Task: estimate the r2SCAN+SOC result for the (10$\bar{1}$1) face of Au$_{3}$AgSn$_{3}$ (space group R$\bar{3}$, no. 148) (12.9 Å slab).
Answer: workfunction 4.39 eV

Q: What does LDA give for a Cu-for-Pb substitution in Pb$_{3}$Ga$_{3}$Ge$_{2}$SbO$_{14}$ (space group P321, no. 150) (substituted fraction x = 1/6) (remark: doubtful: it includes the strain energy of another functional's geometry)?
A: The ΔE$_{sub}$ is 2.56 eV.